According to vdW-DF-cx, Au$_2$Lu in P6/mmm (+1.2% uniaxial strain along [0001]) has a D(E) averaged from about 0.2 eV below to about 0.2 eV above E$_F$ of 0.601 states/eV per atom, a mean Fermi speed of 6.114 10⁵ m/s, a total energy per atom referenced to zero strain of 1.062 meV per atom and an axial stress under uniaxial loading (tensile positive) of 1.537 GPa. At the DFT (r2SCAN) level, chalcopyrite ZnSiAs$_2$ in I-42d (+1.2% uniaxial strain along [001]) shows a hole effective mass (harmonic mean over directions) of 0.220 m0, a total energy per atom referenced to zero strain of 0.767 meV per atom and an axial stress under uniaxial loading (tensile positive) of 1.010 GPa.